Computed values

formula & space group & theory & result \\
\hline
TiGe2 & Cmcm & r2SCAN meta-GGA & states at the Fermi level per eV per atom of its element (Ti 3d) 0.59; states at the Fermi level per eV per atom of its element (Ge 4s) 0.011; states at the Fermi level per eV per atom of its element (Ge 4p) 0.076 \\
Au3 Ba2 Mg1 Sb4 & No. 115 & r2SCAN+rVV10 & formation energy -0.72 eV per atom \\
O5 Pu2 Rb2 & No. 123 & r2SCAN meta-GGA & distance to the next valence band of its spin 0.10 eV \\
SrMg3Au3 & P63/m & r2SCAN meta-GGA & interband ε2 (3 eV) 5.5; interband ε2 (5 eV) 2.9 \\
S2 Se2 V1 Y1 & No. 2 & r2SCAN+rVV10 & electron mass within layers 1.6 m_e; electron density of states mass 3.3 m_e; effective density of conduction states at 300 K 1.5e+20 per cm³; distance to the next conduction band 0.27 eV; hole mass 1.2 m_e; hole mass within layers 0.98 m_e \\
In3 Pt1 & No. 63 & r2SCAN meta-GGA & states at the Fermi level 0.24 per eV per atom \\
Bi1 Br6 Pb1 Rb1 & No. 163 & r2SCAN+rVV10 & mean Bader charge (Rb) 0.86 e; mean Bader charge (Pb) 1.21 e; mean Bader charge (Bi) 1.54 e; mean Bader charge (Br) -0.60 e \\
scandium monocarbide (ScC) & No. 62 & r2SCAN meta-GGA & interband ε2 (0.5 eV) 16; interband ε2 (0.75 eV) 16; interband ε2 (1 eV) 11; interband ε2 (1.25 eV) 9.8; interband ε2 (1.5 eV) 9.4; interband ε2 (2 eV) 6.6 \\